Calculated properties

triclinic Al2CaSi6O16 (space group P1)
functional: r²SCAN
electron effective mass at 13° from the a axis: 0.55 m0
electron effective mass along a direction 13° from [011]: 0.60 m0
electron effective mass along a direction 14° from [1−11]: 0.61 m0

monoclinic SnBa2SbAs (space group P2_1/m)
functional: HSE06
computed Eg^dir: 0.80 eV
computed Eg (with SOC): 0.27 eV
computed minimum direct band gap with spin-orbit coupling: 0.76 eV

Ca4Pt3 (space group R-3m)
functional: r²SCAN
Re εr at 633 nm wavelength: -0.13
imaginary part of the dielectric constant at a wavelength of 633 nm: 18

trigonal Pu2NaK3O9 (space group P-3m1)
functional: r²SCAN
mean atomic volume: 15.3 Å³ per atom